{"formula": "Hf(OMe)4 adsorbed on bare θ-TaN(0001), ending in Ta", "case": "coverage 1.12 per nm², intact", "xc": "r2SCAN+rVV10", "remark": "partly dissociated, with a bond stretched by over 18%; the surface is metastable, as it has a lower form", "shortest Hf-Ta bond length between adsorbate and surface [Å]": 2.85, "shortest C-Ta bond length between adsorbate and surface [Å]": 2.78, "shortest O-Ta bond length between adsorbate and surface [Å]": 2.14, "shortest H-Ta bond length between adsorbate and surface [Å]": 2.15, "largest change in Hf–O bond distance upon adsorption [Å]": 0.383, "largest change in C–O bond distance upon adsorption [Å]": 0.053}